Calculated properties

According to MACE-MPA-0 (machine-learned potential), TaIr4Al5 (space group P4/mmm) has a ΔEf of -0.81 eV/atom.
According to BEEF-vdW, Ga3AlN3Sb (space group Cm, no. 8) has an atomic volume of 15.2 Å^3/atom.
At the DFT-r2SCAN level, InAl4P3Sb2 (space group R3m) shows a calculated direct band gap of 0.948 eV.
According to RPA@PBEsol, Co2NiRu5 (space group I4/mmm) (remark: doubtful: it includes the strain energy of another functional's geometry) has a ΔEf of 0.19 eV/atom.
According to DFT-r2SCAN, GaAl2B2As5 (space group R3m) has an effective mass of electrons of 0.23 m0.
According to HISS, Pb2CrSbO6 (space group C2/m, no. 12) (remark: doubtful) has a hole effective mass (harmonic mean over directions) of 0.720 m0.
At the DFT-HSE06 level, YPd (space group Cmcm) (remark: without LO-TO splitting) shows a highest Γ-point phonon frequency of 168 cm-1.
At the DFT-PBEsol level, RhCu (space group I4_1/amd, no. 141) shows an electronic DOS in a window of about ±0.2 eV centered on the Fermi energy of 1.346 states/eV per atom, an average band velocity magnitude at EF of 2.261 10⁵ m/s, a Voigt–Reuss–Hill shear modulus of 81.47 GPa, an isotropic Young's modulus in the Voigt–Reuss–Hill (VRH) scheme of 218.2 GPa, a second-order elastic constant C11 of 283.7 GPa and a second-order elastic constant C12 of 199.4 GPa.